DFT (r2SCAN) run on HfCuSiAs(103) surface in P4/nmm finished: E_surf = 1.5 J/m2
DFT (r2SCAN) run on SrZnO2(012) surface in Pnma finished: E_surf = 1.1 J/m2
DFT (r2SCAN) run on Ca2Ga2Se2S3(0001) surface in P-3m1 finished: E_surf = 0.0 J/m2
DFT (r2SCAN) run on BiCuOTe(101) surface in P4/nmm finished: E_surf = 0.4 J/m2